Calculated properties

formula	system	theory	remark	electronic adsorption energy ΔE$_{ads}$, exothermic negative [eV]
ZnEt2 adsorbed on β-Si3N4(0001) with 6.0 NH2 and 6.0 NH per nm²	coverage 0.67 per nm², intact	HSE06-D3//r2SCAN+rVV10	not checked against measurements	-0.77